Computed values

formula, symmetry, case, functional, remark, result
surface step SiH3CH3* → CH3* + SiH3* on Si-terminated tetragonal MoSi2(112) with a preadsorbed I coverage of 5.6 nm⁻², -, 1.24 nm² cell, r²SCAN+rVV10//rev-vdW-DF2, "the same calculation in rev-vdW-DF2 missed its lab check on clean surfaces' barriers; the barrier may be far too high, as the path may not begin at the reactant's lowest pose; the surface itself rearranges; the layer rearranges into a higher form than its reference, and a lower one may exist; the search may have missed a lower arrangement of the layer", apparent activation energy relative to the gas-phase reactant 1.95 eV
monoclinic hafnium dioxide, -, "complex of Sc substituting for Hf and Y substituting for Hf (Sc_Hf–Y_Hf), in its lowest form at each charge", r2SCAN, not checked against measurements, lowest principal value of the force dipole tensor at defect charge q = 0 (positive when it dilates the crystal) 6.0 eV; middle principal value of the elastic dipole tensor Pij at q = 0 (positive = expands the crystal) 10.7 eV; largest eigenvalue of the defect force-dipole tensor at charge 0 (positive when the defect expands the lattice) 16.7 eV
cubic indium monophosphide (100), "F-43m, cubic", "20.7 Å slab, relaxed in the 1×1 cell, cut between atomic planes 1.48 Å apart, with P outermost on one side and In on the other, on the side cut with P outermost, for the outermost P atom", r2SCAN, "the clean faces are a reconstruction, which may need heat to form; may depend on the slab's thickness", atomic displacement along the outward surface normal from the bulk-truncated position -0.95 Å; magnitude of the lateral shift from the unrelaxed bulk position 2.35 Å; partial charge from Bader analysis -0.50 e; minimum P-P distance 2.213 Å; on-site magnetic moment m 0.00 μB
non-crystalline WO3, -, "reaction W-O + HF → W-F + H-O of one molecule with one W-O bond, lowest found in a search over such bonds", rev-vdW-DF2 on r²SCAN+rVV10 geometries, "the same calculation in r2SCAN+rVV10 missed its lab check on reaction energies; a learned potential made the glass; its cells are open ones, with large voids; the search is unsure in glasses with a metal; the attacked bond doesn't fully break", "energy change on reaction, starting from the free gas and the gas-free glass (negative when favoured) -1.23 eV"
alpha-niobium(IV) oxide, -, "P substituting for O (P_O), on the 16f site with 3 Nb neighbours at a mean 2.04 Å", HSE06, a charge may not be stable; not checked against measurements, E(1+/0) - E_VBM 0.99 eV; E_CBM - E(1+/0) 0.51 eV; E(0/1-) - E_VBM 1.15 eV; E_CBM - E(0/1-) 0.35 eV
"Ir(111) with 0.25 ML of O in fcc hollows, (2×2)", -, "band of the C-H stretch of CH2 bonded to two C (the highest in wavenumber of 3 such; 2 modes per cell) at the reacting site after the step Ru(EtCp)2 → C14H17Ru* + H* (Ru(EtCp)2 dissociates at a C-H bond of an ethyl's CH3), 1.0 nm² cell", rev-vdW-DF2, the product may have lower forms, mean bond distance of the stretching bonds 1.108 Å
amorphous In-Ga-Zn-O (In:Ga:Zn = 3:2:1), -, "O atom (bonded to 2 In and 1 Ga; 2.93 Å from the defect) at an O vacancy holding one H (charge -1; as H on metal; the missing O was bonded to 1 In, 1 Ga and 1 Zn; nearest metals In at 1.7 Å, Ga at 1.8 Å, Ga at 2.7 Å, Ga at 3.1 Å and In at 3.7 Å)", HSE06 on r²SCAN geometries, "such values missed their lab check; a learned potential made the glass; metals trap two of the electrons, and in HSE06 such forms are almost never as stable as charge +1; includes a lasting rearrangement of the glass", NQCC C_Q for ¹⁷O 4.33 MHz
wurtzite Al0.67Sc0.33N(0001) capacitor with short-circuited Pt(111) electrodes, -, "8 cation planes thick, ordered alloy with zigzag chains of the rarer cation, fcc Pt strained to fit the film, abrupt single-domain model, with Ta in place of the metal of the electrode's first plane at its top interface, polarized toward the top interface, at the interface that the polarization points toward", r²SCAN+rVV10, not checked against measurements; an electrode reconstructed, interface distance d from the film's terminal cations to the electrode's first atomic layer 2.70 Å; interface-plane rumpling on the electrode side 0.27 Å; electrode Bader charge (half nearest the interface) -2.57 e/nm²; mean Bader charge on the outermost nitrogen atoms of the film -2.23 e; maximum N–cation rumpling at the film's termination (positive for N outward) -0.50 Å
Cu, Fm-3m, "randomly placed Br atoms on Cu sites, 2.9 per 100 lattice sites, atoms at rest, averaged over directions", r²SCAN + Kubo-Greenwood on PBEsol geometries, -, residual (zero-temperature) resistivity 22.0 uOhm cm; ratio of residual resistivity ρ0 to defect content 7.6 μΩ cm per % of sites
amorphous In-Zn-O with In:Zn = 1:2, -, "O atom (neighbours Zn at 1.95 Å (which has 5 O), Zn at 1.97 Å (4 O), Zn at 2.00 Å (5 O), In at 2.14 Å (6 O); 3.02 Å from the defect) at an O vacancy with one H 2.7 Å away (charge 0; as H on metal; the missing O was bonded to 1 In and 3 Zn; the metals nearest to the vacant site are Zn at 1.8 Å, Zn at 1.9 Å, Zn at 1.9 Å, In at 2.6 Å and In at 2.9 Å)", r2SCAN, a learned potential made the glass; it may ionize in a larger cell; this form is never the stable one in HSE06, s-channel spin population in the atom's projector augmented-wave sphere 0.004 electrons; α minus β p-electron population in the atom's PAW sphere 0.034 electrons
"2H-MoS2:N (P63/mmc, [N] = 7.7×10²⁰ cm⁻³, 2.08% of S sites)", -, "bulk layered crystal, periodic array of neutral dopants, at the undoped r2SCAN+rVV10 lattice, no spin-orbit coupling", HSE06 on r²SCAN+rVV10 geometries, not checked against measurements, calculated band gap of the pristine host 1.489 eV
gas-phase dissociative electron attachment e⁻ + GeMe3(dmp) → GeMe3 + dmp⁻, -, dmp: 3-dimethylaminopropyl, PBE0-D3(BJ)//ωB97X-D3(BJ), not checked against measurements, thermochemical threshold at 0 K 3.31 eV